HISS+SOC predicts that Al5Ge3 [P1] (remark: doubtful: it relaxed to a cell whose proportions differ from the given one's by over 8%) has a density of states N(E) averaged over approximately E<sub>F</sub> ± 0.2 eV of 0.149 states/eV per atom.